At the LAK on r2SCAN geometries level, an In atom (bonded to 5 O; 2.73 Å from the defect) at interstitial H (charge +1; as a hydroxyl; nearest metals In at 2.5 Å, In at 2.5 Å, In at 2.7 Å, Zn at 3.0 Å and In at 3.3 Å) in amorphous In-Ga-Zn-O (In:Ga:Zn = 2:1:2) (remark: such values missed their lab check, which had only other elements; a learned potential made the glass) shows a C_Q (e²qQ/h) of ¹¹⁵In of 192 MHz.
According to DFT (r2SCAN), a free-standing 4.01 nm thick (110) film of RuAl [Pm-3m] (19 atomic layers) has a relaxed interlayer distance between layers 1 and 2 from the top of 2.091 Å, a relaxed interlayer distance between layers 2 and 3 from the top of 2.100 Å and a relaxed interlayer distance between layers 3 and 4 from the top of 2.110 Å.
At the rev-vdW-DF2 level, the band of the rock of NH2 bonded to Si (the higher in wavenumber of 2 such; 2 modes per cell) at the reacting site after the step N-H* + MoCl5 → N-MoCl4* + HCl on (0001) face of beta-Si3N4 carrying 6.0 NH2 sites and 6.0 NH sites per nm² (1.5 nm² cell) (remark: not checked against measurements; other bonds also changed, which the equation doesn't show; the product may have lower forms) shows an IR band intensity per simulation cell (electric field along the surface normal) of 28 km/mol.
According to DFT (PBEsol), the band of the Y-O stretch of O bonded to Mo and Y (mixed with the Mo-Cl stretch of Cl bonded to Mo; one mode per cell) at the reacting site after the step O-H* + MoO2Cl2 → O-MoO2Cl* + HCl on hydroxylated bixbyite Y2O3(111), with 3.1 bridging OH per nm² (1.9 nm² cell) (remark: such values missed their lab check in r2SCAN+rVV10; the product may have lower forms) has a harmonic normal-mode frequency of 333 1/cm.
At the level of a mean-field microkinetic model on r2SCAN+rVV10//rev-vdW-DF2 (worse than guessing on published processes), thermal ALD of Cu onto Cu(111) with alternating Cu(P(CH3)3)(acac) and (CH3)2NNH2 pulses, precursor first (doses: 10 Pa for 2 s then 100 Pa for 10 s, with 5 s purges, acac: acetylacetonate) (remark: this model missed its lab check; the model has no sink for the precursor's carbon, so any that stays limits growth; saturation is unsure, as dense layers rebuild the surface; no growth of Cu, with solid C favoured; that may be false, as this functional puts deposition too far uphill; not yet steady; a gap in growth may be false, as a full layer can jam in the model) shows a net Cu gain per ALD cycle at a substrate temperature of 200 °C of 0.065 atoms/nm².
According to hybrid DFT (HSE06), a missing Si atom near the Al2O3/4H-SiC(0001) interface (5.9 Å into the 4H-SiC from interface 1, the Si face, (0001), of 4H-SiC against Al2O3, at a site bonded to 4 C) (remark: one site in one model; the defect moves or rebonds away from this site; this method missed its lab check) has a vertical charge transition level (charge +2 to +1) above the valence-band maximum of 4H-SiC of 1.77 eV, a Franck-Condon shift in the final state of the +2 → +1 charge transition of 0.40 eV, a vertical charge transition level (charge +1 to +2) above the valence-band maximum of 4H-SiC of 0.94 eV, a Franck-Condon shift in the final state of the +1 → +2 charge transition of 0.43 eV and a ΔQ between the relaxed geometries of charge states +2 and +1 of 0.8 amu^½ Å.
According to DFT (PBEsol), the band of the O-H stretch of OH bonded to Hf (the higher in wavenumber of 2 such; one mode per cell) at the reacting site after the step O-H* + O-Hf(OH)3* → (O)2Hf(OH)2* + H2O (earlier: HfCl4 binds at O-H and loses Cl as HCl, then H2O replaces the grafted group's Cl with OH, releasing HCl (three times)) on amorphous SiO2 with 4.1 OH/nm² (1.5 nm² cell) (remark: such values missed their lab check in r2SCAN+rVV10; one small patch, and a learned potential made the glass; the product may have lower forms) has a harmonic normal-mode frequency of 3828 1/cm.
At the DFT (r2SCAN) level, Na-substituted ZnTe (F-43m, 1.56% Na occupancy on the Zn site, 2.8×10²⁰ cm⁻³) (periodic array of neutral dopants, at the undoped r2SCAN+rVV10 lattice, no spin-orbit coupling) (remark: not checked against measurements) shows a Fermi level depth below the valence band maximum (undoped host, rigid-band approximation, same hole concentration) of 0.102 eV and a N(EF) of the undoped host with rigid bands at the same hole concentration of 4.2e+21 per eV per cm³.
At the DFT (r2SCAN) level, ordered Sb-for-P substitution (1 per 8 P sites) in indium phosphide [F-43m, No. 216] (neutral In8P7Sb cell of symmetry F-43m, in shear on (111) along [11-2], other stresses relaxed) shows a length of the most stretched In–Sb bond at 33.2% shear strain of 2.836 Å and a length of the most stretched In–Sb bond at 35% shear strain of 2.868 Å.
According to r2SCAN+rVV10, a C atom (in a molecule with no bond to the surface; bonded to 3 C) of intact adsorbed benzaldehyde on hydroxylated alpha-phase Al2O3 (0001) with 15.3 × 10¹⁴ bridging OH groups per cm² (coverage 0.73 per nm²) has a min. C-C bond distance of 1.40 Å, a d_max(C–C) of 1.47 Å and a height z (z = 0 at the top heavy atom of the adsorbate-free surface) of 2.9 Å.
At the DFT (r2SCAN) level, In at the Σ5 (001) twist grain boundary in fcc Rh (one solute atom per 0.72 nm²) (remark: only its sign was checked against measurements) shows a free-surface minus interface segregation energy per solute atom (Rice-Wang, negative = embrittling), with the most stable site on either fracture surface of -0.79 eV and a ΔW_sep per unit area with the solute on its preferred fracture surface, at the most stable site of -0.18 J m⁻².
At the RPBE//rev-vdW-DF2 level, the reaction Si2H6* → 2 SiH3* on Si-terminated NbSi2(10-12) precovered with 13.7 Si per nm² (1.53 nm² cell) (remark: not checked against measurements; the layer has a lower arrangement that the search missed) shows a surface reaction energy ΔE, each adsorbate in its own cell of -1.13 eV.
At the DFT (r2SCAN) level, fluorine interstitial at the Ga-core 30-degree Shockley partial in gallium arsenide [F-43m, No. 216] (Burgers vector 1/6⟨112⟩, line along ⟨110⟩, glide plane (111), core structure: glide set, with its core atoms paired along the line, one defect per 16.0 Å of line) (remark: this method missed its lab check in Si; includes the potential of a charged line, which depends on the cell) shows a defect–dislocation binding energy at EF = EV + 0.18 eV, positive for attraction of 2.25 eV and a defect–dislocation binding energy at EF = EV + 0.88 eV, positive for attraction of 0.85 eV.
According to optB86b-vdW on r2SCAN geometries, Ga diffusion via vacancies in OsAl [Pm-3m, No. 221] (on Os's site, paired with a vacancy of Os) (remark: not checked against measurements) has a vacancy–solute binding energy, positive for attraction of 0.27 eV.
According to DFT (r2SCAN), V substituting for Ta in amorphous Ta40W35Si25 (mean over sites) (remark: not checked against measurements; a learned potential made the glass; only 2 sites gave a value; sites were chosen for an easy hop of the host's atom) has a defect-pair binding energy with a neighbouring V_Ta (positive: attractive, negative: repulsive) of -0.21 eV, a migration energy for exchange with a neighbouring Ta vacancy of 0.73 eV and an excess activation energy of vacancy-mediated hopping over Ta's own (hop barrier difference less vacancy binding) of 0.00 eV.
According to ωB97X-D3(BJ), the gas-phase abstraction MoCp2Cl2 + SiH3 → MoCp2Cl + SiH3Cl has a length of the reacting Mo–Cl bond in the first reactant of 2.44 Å, a Mayer bond order of the reacting Mo-Cl bond in the first reactant of 0.91 and a Mo Hirshfeld charge (first reactant) of 0.50 e.
At the TASK level, interstitial H near the interface of pseudomorphic In0.5Ga0.5P on GaAs(001) (0.4 Å into the GaAs from interface 1, bonded to 1 P at charge +1, bonded to 1 Ga at charge -1) (remark: one site in one model; shallow levels aren't counted; its depth differs with its charge) shows a thermodynamically stable charge state for EF at the GaAs valence band maximum of 1 e and an equilibrium charge state with EF at the conduction band edge of GaAs of -1 e.
According to HSE06 (relaxed in HSE06), interstitial H in a non-crystalline In-Sn-Zn mixed oxide (In:Sn:Zn = 1:1:1 by moles of metal) (150-atom sample no. 4, Fermi level at the conduction band minimum, against ½H2) (remark: a learned potential made the glass; the activation energy is too high, to judge by measurements on In-Ga-Zn oxides) has a formation plus migration energy for long-range diffusion, from the lowest-energy site, charge state +1 of -0.14 eV.
According to rev-vdW-DF2, the band of the bend of OH bonded to two Ir (2 modes per cell) at the reacting site after the step H2O → OH* + H* (H2O dissociates at a bond to H) on adsorbate-free Ir(111) (1.0 nm² cell) (remark: not checked against measurements; the product may have lower forms) has an IR band intensity per simulation cell (electric field along the surface normal) of 52 km/mol.
At the PBEsol at r2SCAN's lattice level, a complex of a B atom occupying an Al lattice site and a Si atom occupying an Al lattice site (B_Al–Si_Al) in wurtzite aluminum nitride [P63mc, No. 186] (charge 0, C1 symmetry) shows a mean B–N distance (defect B to 3 N neighbours) of 1.580 Å and a smallest bond length r(Si–N) at the defect centre of 1.697 Å.
According to harmonic transition-state theory on r2SCAN+rVV10//rev-vdW-DF2, the reaction Al(CH3)3* → Al(CH3)2* + CH3* on Al-terminated Al3Ti(110) precovered with 17.1 Al per nm² (1.4 nm² cell) (remark: the same calculation in rev-vdW-DF2 missed its lab check on clean surfaces' barriers; the surface itself rearranges) has a log10(k1/s⁻¹), forward step, T = 200 °C of 10.2, a log10(k1/s⁻¹), forward step, T = 300 °C of 10.8, a log10(k1/s⁻¹), forward step, T = 400 °C of 11.1, a log10 of the reverse rate constant in s⁻¹ at 300 °C, per site at unit coverages of 8.1 and a log10 of the reaction probability per incident gas molecule at 300 °C of -1.2.
According to PBEsol on HSE06 geometries, a Pt atom occupying a Si lattice site (Pt_Si) in zincblende silicon carbide (3C polytype, charge 0, spin 1, about Cs symmetry, nucleus: C with 4 Si at 1.88 to 1.89 Å, 4.76 Å from the atom with the most spin, mean of 4 alike, the lower in isotropic coupling's size of 2 such) (remark: the ground state is unsure) has a carbon-13 contact hyperfine coupling of 5.43 MHz, a b(¹³C) (where A∥ = a + 2b) of 0.62 MHz and a net unpaired spin inside the atomic Voronoi polyhedron of 0.012 electrons.
According to r2SCAN+rVV10, bare ZrN(100) following oxygen adsorption, 1.2 × 10¹⁴ cm⁻² O added (0.84 nm² cell) (remark: a rebuilt layer, which a real surface needn't reach; from a provisional projection) has an ICOHP(O-Zr), mean for added O bonded to 1 Zr of -11.36 eV and an avg. O-Zr bond order from ICOBI, added O on 1 Zr of 1.92.
According to rev-vdW-DF2, the reaction Ni(CH3NC(CH3)NCH2)(Me-amd)* → Ni(Me-amd)* + CH3NC(CH3)NCH2* on Ni/Si-terminated NiSi(010) (axes b < a < c) (Me-amd: N,N'-dimethylacetamidinate) (remark: this method missed its lab check; the surface itself rearranges; the path may rise further; only an estimate, as no saddle converged) has a transition-state energy relative to the adsorbed reactant of 0.01 eV.